Calculated properties

Zn(0001) on ZrO2(110) (polar orthorhombic hafnia structure) was studied in r²SCAN+rVV10, where its interfacial separation equals 2.28 Å.

Within r²SCAN+rVV10, the Al (001)/AlF3 (11−20) (rhombohedral trifluoride structure) interface is found to have an interfacial separation of 3.00 Å.

Within r²SCAN+rVV10, the Ni (001)/ZnAl2O4 (001) (spinel structure) interface is found to have an interfacial separation of 2.12 Å.

Within r²SCAN+rVV10, the Pb (001)/Ta2O5 (100) (B-type pentoxide structure) interface is found to have an interfacial separation of 2.70 Å.

Cu3Au(111) on ZnO(10−10) (wurtzite structure) was studied in r²SCAN+rVV10, where its interfacial separation equals 2.11 Å.

the Cu (111)/TiO2-terminated BaTiO3 (001) (cubic perovskite structure) interface was studied in r²SCAN+rVV10, where its interfacial separation equals 2.19 Å.

Rh(111) on Y2O3(110) (bixbyite structure) was studied in r²SCAN+rVV10, where its interfacial separation equals 2.32 Å.

Within r²SCAN+rVV10, the Ag (001)/Al2O3 (100) (β-gallia structure) interface is found to have an interfacial separation of 2.73 Å.

the Pb (111)/ZnO (10−10) (wurtzite structure) interface was studied in r²SCAN+rVV10, where its interfacial separation equals 2.42 Å.

W(110) on MgAl2O4(001) (spinel structure) was studied in r²SCAN+rVV10, where its interfacial separation equals 2.37 Å.

Within r²SCAN+rVV10, Hf(0001) on HfO2(001) (baddeleyite structure) is found to have an interfacial separation of 1.01 Å.

Within r²SCAN+rVV10, the Cu (111)/NaTaO3 (120) (orthorhombic perovskite structure) interface is found to have an interfacial separation of 2.04 Å.

Within r²SCAN+rVV10, CuAu(101) on LaScO3(010) (orthorhombic perovskite structure) is found to have an interfacial separation of 2.00 Å.

the Mo (110)/Al2O3 (01−12) (corundum structure) interface was studied in r²SCAN+rVV10, where its interfacial separation equals 2.04 Å.

the In (101)/ZrO2 (001) (tetragonal zirconia structure) interface was studied in r²SCAN+rVV10, where its interfacial separation equals 2.51 Å.

Within r²SCAN+rVV10, the Pd (111)/InTaO4 (010) (wolframite structure) interface is found to have an interfacial separation of 2.05 Å.